First-principles data

HISS + transition-state theory with a kT/h prefactor predicts that trivalent Ge center back-bonded to two Ge atoms and one O atom near the Ge(001)/GeO2 interface (0.9 Å into the Ge from interface 1, total charge 0, reaction: Ge-H + H2O → Ge-OH + H2) (remark: one path at one site in one model; an end point may not be fully relaxed; more than one step, with one saddle converged; the products have a lower arrangement; not checked against measurements) has a log10 kr (s⁻¹, ZPE-corrected, T = 125 °C) of 4.4 and a log10 kr (s⁻¹, ZPE-corrected, T = 400 °C) of 8.1.

r2SCAN+rVV10 + transition-state theory with a kT/h prefactor gives a Si dangling bond (backed by three Si, a model of the Pb1 centre) near the interface of Si4O5N2 on Si(001) (1.0 Å into the Si from interface 2, total charge 0, reaction: Si-H + H2O → Si-OH + H2) (remark: one path at one site in one model; the bonds that change differ from those named; the products have a lower arrangement; not checked against measurements) a log10 kr (s⁻¹, ZPE-corrected, T = 125 °C) of -4.9 and a log10 kr (s⁻¹, ZPE-corrected, T = 400 °C) of 2.6.

HISS + transition-state theory with a kT/h prefactor predicts that a Ge dangling bond (backed by two Si and one Ge) near the interface of SiO2 on relaxed Si0.25Ge0.75(001) (0.9 Å into the Si0.25Ge0.75 from interface 1, total charge 0, reaction: Ge-H → bare Ge + H in a nearby bond) (remark: one path at one site in one model; the products have a lower arrangement; the same calculation in HSE06 missed its lab check) has a log10 kr (s⁻¹, ZPE-corrected, T = 125 °C) of 7.8 and a log10 kr (s⁻¹, ZPE-corrected, T = 400 °C) of 10.1.

r2SCAN + transition-state theory with a kT/h prefactor gives Si dangling-bond defect backed by Ge, O and Si, one each, near the interface of HfO2/SiO2 on Si0.75Ge0.25(001) strained to Si (0.6 Å into the Si0.75Ge0.25 from interface 1, the upper (001) face of Si0.75Ge0.25 against SiO2, total charge 0, reaction: Si• + NH3 → Si-NH2 + H) (remark: one path at one site in one model; the bonds that change differ from those named; the released atom ends up bonded, not free; the products have a lower arrangement; not checked against measurements) a log10 kr (s⁻¹, ZPE-corrected, T = 125 °C) of 10.8 and a log10 kr (s⁻¹, ZPE-corrected, T = 400 °C) of 11.9.

r2SCAN + transition-state theory with a kT/h prefactor gives a Ga dangling bond (backed by two As and one O) near the interface of Al2O3 on cation-terminated In0.5Ga0.5As(001) (0.5 Å into the In0.5Ga0.5As from interface 2, the lower cation-terminated (001) face of In0.5Ga0.5As against Al2O3, total charge 0, reaction: Ga-H + HF → Ga-F + H2) (remark: one path at one site in one model; not checked against measurements) a log10 kr (s⁻¹, ZPE-corrected, T = 125 °C) of 2.3 and a log10 kr (s⁻¹, ZPE-corrected, T = 400 °C) of 6.9.

RPBE + transition-state theory with a kT/h prefactor predicts that a Si dangling bond (backed by two O and one Ge) near the interface of SiO2 on Ge(001) (1.1 Å into the amorphous SiO2 from interface 2, total charge 0, reaction: Si• + H2O → Si-OH + H) (remark: one path at one site in one model; the released atom ends up bonded, not free; more than one step, with one saddle converged; not checked against measurements) has a log10 kr (s⁻¹, ZPE-corrected, T = 125 °C) of 4.0 and a log10 kr (s⁻¹, ZPE-corrected, T = 400 °C) of 7.9.

HISS + transition-state theory with a kT/h prefactor predicts that a Si dangling bond (backed by two Si and one Ge, a model of the Pb1 centre) near the interface of Si0.75Ge0.25(001)/SiO2 interface with Si0.75Ge0.25 pseudomorphically strained to Si (1.0 Å into the Si0.75Ge0.25 from interface 1, total charge 0, reaction: Si• + HF → Si-F + H) (remark: one path at one site in one model; a route with other bond changes is lower; an end point may not be fully relaxed; more than one step, with one saddle converged; not checked against measurements) has a log10 kr (s⁻¹, ZPE-corrected, T = 125 °C) of -6.1 and a log10 kr (s⁻¹, ZPE-corrected, T = 400 °C) of 1.9.

LC-ωPBE + transition-state theory with a kT/h prefactor predicts that a near-interface Ge dangling bond with two Si and one Ge back-bonds at SiO2 on strain-relaxed Si0.5Ge0.5(001) (0.9 Å into the Si0.5Ge0.5 from interface 1, total charge 0, reaction: Ge• + H2O → Ge-OH + H) (remark: one path at one site in one model; the released atom ends up bonded, not free; the products have a lower arrangement; not checked against measurements) has a log10 kr (s⁻¹, ZPE-corrected, T = 125 °C) of 6.8 and a log10 kr (s⁻¹, ZPE-corrected, T = 400 °C) of 9.6.

r2SCAN + transition-state theory with a kT/h prefactor gives near-interface oxygen vacancy in a-SiO2/a-InGaZnO4 (2.2 Å into the amorphous InGaZnO4 from interface 2, total charge 0, reaction: the O vacancy + H2 → 2 H on its cations) (remark: one path at one site in one model; an end point may not be fully relaxed; the products have a lower arrangement; not checked against measurements) a log10 kr (s⁻¹, ZPE-corrected, T = 125 °C) of -1.1 and a log10 kr (s⁻¹, ZPE-corrected, T = 400 °C) of 4.8.

HSE06 + transition-state theory with a kT/h prefactor predicts that regular O atom near the a-HfO2/a-In2O3 interface (1.3 Å into the amorphous In2O3 from interface 1, total charge +1, reaction: O-H → H on another O, sought towards the channel's middle) (remark: one path at one site in one model; not checked against measurements) has a log10 kr (s⁻¹, ZPE-corrected, T = 125 °C) of 7.8 and a log10 kr (s⁻¹, ZPE-corrected, T = 400 °C) of 10.1.

r2SCAN+rVV10 + transition-state theory with a kT/h prefactor gives a Si dangling bond (backed by three Si, a model of the Pb1 centre) near the interface of SiO2 on Si(001) (0.6 Å into the Si from interface 2, total charge 0, reaction: Si-H + NH3 → Si-NH2 + H2) (remark: one path at one site in one model; an end point may not be fully relaxed; more than one step, with one saddle converged; not checked against measurements) a log10 kr (s⁻¹, ZPE-corrected, T = 125 °C) of -6.4 and a log10 kr (s⁻¹, ZPE-corrected, T = 400 °C) of 1.7.

r2SCAN + transition-state theory with a kT/h prefactor predicts that near-interface oxygen vacancy in a-Al2O3/a-In3GaZn2O8 (6.7 Å into the amorphous In3GaZn2O8 from interface 2, total charge 0, reaction: the O vacancy + H2 → 2 H on its cations) (remark: one path at one site in one model; an end point may not be fully relaxed; more than one step, with one saddle converged; not checked against measurements) has a log10 kr (s⁻¹, ZPE-corrected, T = 125 °C) of 4.4 and a log10 kr (s⁻¹, ZPE-corrected, T = 400 °C) of 8.1.